compound; symmetry; system; functional; remark; result
MgZn7Se8; F-43m; H on Se's site, an ordered alloy, on the 16e site with 3 Zn + 1 Mg neighbours at a mean 2.47 Å; HSE06 hybrid DFT; -; "closest hydrogen–zinc distance, charge state +1 1.73 Å; displacement of H from the lattice site in charge state +1 0.72 Å; closest hydrogen–zinc distance, charge state -1 1.62 Å; displacement of H from the lattice site in charge state -1 1.30 Å"
alpha-Ge; -; substitutional Pt impurity, experimental lattice constants, +1 charge state, S = 1/2, approximate C_3v symmetry; r2SCAN on HSE06 geometries; sensitive to the k-mesh; "total spin population on the Ge atoms 0.77 electrons; total spin population on the Pt atoms 0.23 electrons"